First-principles data

Formula	Symmetry	Case	Theory	Remark	Result
one K atom on free-standing monolayer 1H-TaS2 with one Ta vacancy	-	-	RPBE on rev-vdW-DF2 geometries	the same calculation in r2SCAN+rVV10 missed its lab check	binding energy (at its deepest site, against the free atom, positive if bound) 3.18 eV; energy relative to the free atom (at the transition state for passing through) -0.58 eV; energy relative to an adatom on the pristine sheet (at its deepest site) -0.18 eV; energy relative to an adatom on the pristine sheet (at the transition state for passing through) 2.42 eV
ZnInGaO4	R3m	Se on O's site, ordered model, (1 Ga + 3 Zn)-coordinated O site, neutral, 1e20 defects/cm³, averaged over directions	HSE06 (partly with r²SCAN force constants) + T-matrix and Boltzmann transport	the same calculation in r2SCAN missed its lab check; the real, disordered material conducts heat much less well; probably a little high, from the phonon mesh	reduction of the lattice thermal conductivity at 300 K 23 %; added thermal resistivity at 300 K 12 m K/kW
the gas-phase dissociation Mo(NH3) → Mo + NH3	-	-	PBE0-D3(BJ)//ωB97X-D3(BJ)	not checked against measurements; a ground state's spin is unsure	bond dissociation energy at 0 K 0.24 eV
alpha-ThSi2-type LaSi2	I41/amd	(101) top surface, current along [010], single crystal with fully diffuse surfaces	r²SCAN + a Boltzmann size-effect model	not checked against measurements; its bulk resistivity comes from a calculation that missed its lab check	thin-film resistivity at 295 K (5 nm thick) 34.1 μΩ cm; thin-film resistivity at 295 K (10 nm thick) 28.2 μΩ cm; thin-film resistivity at 295 K (20 nm thick) 25.0 μΩ cm
P21/m AuAl(010) under a thin melt-quenched TiN layer	-	layer of 44 atoms per nm², mean of 2 samples, 160 Å² surface cell, cell with β = 92°	r2SCAN	not checked against measurements; a learned potential made the layer; so thin a layer can crystallize, which makes the result depend on the cell; a wider cell would probably scatter more	fraction of reflected electrons that keep their in-plane wavevector 0.44; fraction of electrons reflected into another band 0.52
gas-phase dissociative ionization e⁻ + SiEt(NMe2)2 → SiEt(NMe2)⁺ + NMe2 + 2 e⁻	-	-	ωB97M-V//ωB97X-D3(BJ)	not checked against measurements	thermochemical threshold energy at 0 K 9.63 eV
W(C2H5)F5···Al(C2H5)2F product complex formed by gas-phase ligand exchange between WF6 and Al(C2H5)3	-	singlet state	ωB97X-D3(BJ)	-	W-F distance (bond that the reaction breaks) 2.13 Å; W-F Mayer bond order (bond that the reaction breaks) 0.45; Al-C distance (bond that the reaction breaks) 3.53 Å; Al-C Mayer bond order (bond that the reaction breaks) 0.00; W-C distance (bond that the reaction forms) 2.12 Å; W-C Mayer bond order (bond that the reaction forms) 1.12
wurtzite-type Al0.67Sc0.33N with gallium substituted on 8.33% of the cation sites	-	(0001) film, -3% epitaxial strain, one Al28Sc16Ga4N48 SQS supercell	LDA	not checked against measurements	lattice constant a 3.150 Å; lattice constant c 5.138 Å